Calculated properties

| Formula | Space group | System | Functional | Result |
|---|---|---|---|---|
| Au3InSb | P3m1 | - | SevenNet-l3i5 (machine-learned potential) | cell volume per atom 22.8 A^3/atom |
| Zr₂N₂O (010) | #12 | film thickness 6.4 Å | r²SCAN | surface energy γ 1.33 J/m2 |
| CaIn₂ (112̄0) | #194 | film thickness 9.7 Å | GGA-PBEsol | density of states N(E) averaged over approximately E_F ± 0.2 eV 0.598 states/eV per atom |
| KYIn2Cl6 | R3 | Sr substituting for Y, 1 in 4 | DD-r2SCANH | computed energy separation between the highest filled and lowest empty states 2.588 eV; total magnetic moment per cell 1 μB; largest single-site spin moment (m_max) 0.466 μB |